In the lab, bulk PtPb4 (tetragonal, related to C16, P4/nbm) shows a band gap of 0 eV (a metal, no gap).
Task: estimate the r²SCAN+SOC result for the (1 0 1) PtPb4 surface (P4/nbm, No. 125) (8.9 Å film).
Answer: theoretical VBM–CBM gap 0.0 eV

Task: estimate the HSE06@PBE result for Zn2AsI (P3m1, No. 156).
Answer: theoretical VBM–CBM gap 1.2 eV